Computed values

When C substituting for O together with added H near the amorphous SiO2/amorphous InGaZnO4 interface (structural model 2) (6.6 Å deep in a-InGaZnO4, measured from interface 1) is calculated with hybrid DFT (HSE06) (remark: one site in one model; includes a wider rearrangement of the stack; an unsure charge correction; the passivant doesn't stay bonded at the defect; binding against interstitial H probably comes from the glass's unlike sites, not an attraction; its depth differs with its charge; not checked against measurements), the binding energy (positive if bound) relative to interstitial H 5.0 Å into the amorphous InGaZnO4, Fermi level at mid-gap of amorphous InGaZnO4 is 0.42 eV.